Task: estimate the r2SCAN+rVV10 result for the etch step *RuCl3 + *Cl → RuCl4(g) (the Ru is an adatom, and takes Cl from the terrace) on Ru(10-10) with 6.5 Cl per nm² on its terrace (0.92 nm² cell) (remark: its electronic state is in doubt; r2SCAN+rVV10's magnetism here may be an artefact).
Answer: Bader charge of the reacting Cl atom at the transition state -0.46 e